ZnInGaO4 in R3m, point defect Ge_Ga, ordered model, charge +1, no free-carrier scattering, 1e20 defects/cm³, averaged over directions
functional: HSE06 (partly with r2SCAN force constants) + T-matrix and Boltzmann transport
remark: the same calculation in r2SCAN missed its lab check on dopants that give free carriers; the defect's scattering is probably a little low; the real, disordered material conducts heat much less well
lattice thermal conductivity at 300 K (with only the defect's force-constant change): 24.9 W/(m K)

amorphous gallium-zinc oxide (1:1 Ga:Zn), O atom (neighbours Ga at 1.83 Å (which has 4 O), Ga at 1.86 Å (4 O), Zn at 2.06 Å (4 O); 2.62 Å from the defect) at interstitial H (charge 0; as H on metal; nearest metals Zn at 1.7 Å, Zn at 2.0 Å, Ga at 3.0 Å, Ga at 3.1 Å and Ga at 3.1 Å)
functional: DFT-r2SCAN
remark: a learned potential made the glass; this form is never the stable one in HSE06
net s spin on the atom (in its PAW sphere): 0.004 electrons
net p spin on the atom (in its PAW sphere): 0.081 electrons

Co adatom on Cu(110)
functional: transition-state theory on PBEsol with r2SCAN+rVV10's prefactor
remark: the same calculation in r2SCAN+rVV10 missed its lab check on barriers
rate per path of hopping in the second easiest direction (25 °C): 6.1e-17 s⁻¹
rate per path of hopping in the second easiest direction (100 °C): 3.8e-11 s⁻¹
rate per path of hopping in the second easiest direction (250 °C): 0.00015 s⁻¹
rate per path of hopping in the second easiest direction (400 °C): 0.70 s⁻¹

bare cubic TaN(100), distorted, C atom (bonded to 3 H and C) of intact adsorbed EtOH, coverage 0.65 per nm²
functional: PBEsol ΔSCF on r2SCAN+rVV10 geometries
remark: not checked against measurements; the thin slab distorts; the surface is metastable, as it has a lower form; the slab is probably too thin, so it may be 0.4 eV off; the hole is probably overscreened in this small cell
core-level C 1s binding-energy shift (relative to C bonded to 3 H and C in gaseous EtOH, after adding the adsorbate-free surface's work function): -1.03 eV

reactant complex of the gas-phase reaction MoCl5 + cyclo[NHSiH2NHSiH2] → Mo(cyclo[NSiH2NHSiH2])Cl4 + HCl, doublet; second reactant: a molecular model of a silazane ring of two Si; surface modeled: silicon nitride
functional: ωB97X-D3(BJ)
H-Cl distance (bond that the reaction forms): 2.52 Å
H-Cl Mayer bond order (bond that the reaction forms): 0.00

Ir(111) with a quarter monolayer of O adsorbed at fcc hollows in a (2×2) pattern, surface Ir atom (bonded to 9 Ir, and to C and Al of the adsorbate; 1.1 Å below the adsorbate-free surface's top heavy atom) beside reacted AlMe2Cl (split into CH3AlCl (on Ir and O) and CH3 (on O)), coverage 0.98 per nm²
functional: RPBE ΔSCF on r2SCAN+rVV10 geometries
remark: its lab check passed, but had no case like this; other products may be lower
core-level Ir 4f7/2 binding energy (from the Fermi level, calibrated to one measured line): 60.45 eV
core-level Ir 4f7/2 binding-energy shift (relative to the substrate's own line): -0.35 eV

clean bixbyite Sc2O3(111), reaction Sc(HCOO)* + HCOOH(g) → Sc(HCOO)2* + H* (on O) at a top Sc atom (originally bonded to 5 O), 1.67 nm² cell
functional: rev-vdW-DF2//r2SCAN+rVV10
remark: not checked against measurements; a state may be metastable
reaction energy of the ligand's uptake: -1.22 eV

Ag substituting for Si at the Σ11 (113)[1-10] symmetric tilt grain boundary in fluorite CoSi2, 2.13 solute atoms per nm²
functional: LAK + Landauer transport
remark: the same calculation in r2SCAN missed its lab check on pure metals' clean boundaries; may not be converged
specific resistance added to the clean boundary's: -0.15 fΩ m²
specific resistance: 1.91 fΩ m²
mean electron reflection probability: 60.4 %
Landauer conductance per area: 0.3154 ×10¹⁵ S/m²

amorphous SiO2 capacitor with Mo(110) electrodes and 1.8 excess O atoms per nm², Mo atom (bonded to 2 O at 2.18 to 2.38 Å and 9 Mo at 2.59 to 3.23 Å; in the electrode's outer plane) in a stack
functional: LAK ΔSCF on r2SCAN geometries
remark: atoms' shifts narrowly missed their lab check; one small model of the interface; the stack has a lower, rebuilt form
core-level Mo 3d5/2 binding energy (from the Fermi level, calibrated to one measured line): 228.40 eV
core-level Mo 3d binding-energy shift (relative to the mean line inside the electrode): 0.28 eV

Ge(111) with a single hydrogen atom chemisorbed on each first-layer germanium atom, etch step (*Ge)3GeH + HF(g) + H2O(g) → (*Ge)2GeHF + *GeH + H2O(g) (HF breaking the Ge-Ge back bond, with H2O as the proton's relay), 1.25 nm² cell
functional: r2SCAN+rVV10
remark: not checked against measurements
co-adsorption energy of both molecules before reaction (negative if bound): -0.72 eV
reaction energy (from the separated reactants to the separated products): 0.55 eV
reaction energy (from the separated reactants to the adsorbed products, before desorption): 0.25 eV
desorption energy of the gaseous product: 0.30 eV

amorphous In-Ga-Zn oxide (In:Ga:Zn = 1:3:2), Ga atom (bonded to 4 O; 3.45 Å from the defect) at an O vacancy holding one H (charge +1; as H on metal; the missing O was bonded to 1 In, 1 Ga and 2 Zn; nearest metals Ga at 1.8 Å, Zn at 1.9 Å, In at 2.4 Å, Zn at 2.6 Å and Ga at 3.6 Å)
functional: DFT-r2SCAN
remark: not checked against measurements; a learned potential made the glass; without the cell's charged background, about 0.2 eV higher per unit of positive charge; with the core hole its sign may differ
initial-state Ga 1s binding-energy shift (relative to its element's mean in the defect-free film): 0.13 eV
initial-state Ga 1s binding-energy shift (relative to the same atom without the defect): -0.07 eV

bare buckled-dimer Si(100), p(2×2) cell, following hydrogen adsorption to 1.7 × 10¹⁴ cm⁻², reaction 1/2 H2(g) → H(surface), 1.18 nm² cell
functional: HSE06//r2SCAN+rVV10
remark: r2SCAN+rVV10 missed its lab check on metals
mean reaction energy (from zero up to this coverage): -1.06 eV

O-site N dopant in a-Ga2O3, at an O site originally bonded to Ga at 1.86 Å, Ga at 1.86 Å, Ga at 1.91 Å, Fermi level at the conduction band minimum, against ½N2 and ½O2
functional: DFT-r2SCAN
remark: a learned potential made the glass; not checked against measurements, and a related check on crystals missed; a single hole may be bound too weakly; one site in one model
formation energy (charge 0): 4.89 eV

Nb4B3C2 in Cmcm, r2SCAN structure, axes c < a < b
functional: DFT-HSE06
ballistic conductance per area (across the (001) plane): 0.424 ×10¹⁵ S/m²
ballistic conductance per area (across the (100) plane): 0.420 ×10¹⁵ S/m²
ballistic conductance per area (across the (010) plane): 0.161 ×10¹⁵ S/m²
ballistic conductance per area (across the (110) plane): 0.418 ×10¹⁵ S/m²
ballistic conductance per area (across the (101) plane): 0.408 ×10¹⁵ S/m²
ballistic conductance per area (across the (011) plane): 0.423 ×10¹⁵ S/m²

non-crystalline In2O3, O atom (bonded to 3 In; 2.04 Å from the defect) at interstitial H (charge +1; as a hydroxyl; nearest metals In at 2.5 Å, In at 2.6 Å, In at 2.9 Å, In at 3.1 Å and In at 3.3 Å)
functional: DFT-r2SCAN
remark: not checked against measurements; a learned potential made the glass; the structure isn't a minimum in HSE06; without the cell's charged background, about 0.2 eV higher per unit of positive charge; with the core hole its sign may differ
initial-state O 1s binding-energy shift (relative to its element's mean in the defect-free film): 0.30 eV
initial-state O 1s binding-energy shift (relative to the same atom without the defect): 0.27 eV

Cu2O(100) with 5.6 bridging OH per nm² (a model of copper's native oxide), carrying the product of Mo(CO)6 → Mo(CO)5* + CO, reaction Mo(CO)5* + H2 → Mo(CO)4(H2)* + CO, 1.43 nm² cell, gas at 10 Pa
functional: transition-state theory on HSE06-D3(BJ)//r2SCAN+rVV10
remark: not checked against measurements; a lower path may exist; the ligand could probably leave far faster unaided
log10 of the net rate per site in s⁻¹, ignoring competing reactions (150 °C): -10.0
log10 of the net rate per site in s⁻¹, ignoring competing reactions (250 °C): -6.9
log10 of the net rate per site in s⁻¹, ignoring competing reactions (350 °C): -4.9
log10 of the net rate per site in s⁻¹, ignoring competing reactions (450 °C): -3.4